Simulation summary

| Compound | Space group | System | Theory | Result |
|---|---|---|---|---|
| GaPdRu2Sc4 | R-3m | Ag atom occupying a Ru lattice site, site fraction 1/8 | DFT-r2SCAN | density of states within about 0.4 eV of the Fermi energy 0.490 states/eV per atom |
| SrCoO2Br | Cmcm | neutral O vacancy, 30-atom cell | vdW-DF-cx | density of states within about 0.4 eV of the Fermi energy 0.527 states/eV per atom; degree of spin polarisation around EF -94.55 %; M_tot per cell 11.99 Bohr magnetons; largest local magnetic moment (spin contribution) 1.792 Bohr magnetons |
| Ni9Pd2Pt | P4/mmm | Ga atom occupying a Pt lattice site, site fraction 1/4 | DFT-r2SCAN | density of states within about 0.4 eV of the Fermi energy 1.073 states/eV per atom; degree of spin polarisation around EF -72.00 %; M_tot per cell 31.03 Bohr magnetons; largest local magnetic moment (spin contribution) 0.870 Bohr magnetons |
| Nb2Ta4C3 | P3m1 | N atom occupying a C lattice site (site 1 of 3), site fraction 1/12 | MS-B86bl | density of states within about 0.4 eV of the Fermi energy 0.320 states/eV per atom |
| L12 Pd3Ti | - | - | AM05 | density of states within about 0.4 eV of the Fermi energy 0.903 states/eV per atom |
| RuMgAs | P4/nmm | neutral Ru vacancy defect, 24-atom supercell | SG4 | density of states within about 0.4 eV of the Fermi energy 0.498 states/eV per atom |
| TaHfK2O6 | Fm-3m | - | r²SCAN+SOC | density of states within about 0.4 eV of the Fermi energy 0.490 states/eV per atom |
| Sn2InAg5Au4 | P3m1 | neutral Sn on the In site, 48-atom supercell | DFT-PBEsol | density of states within about 0.4 eV of the Fermi energy 0.297 states/eV per atom |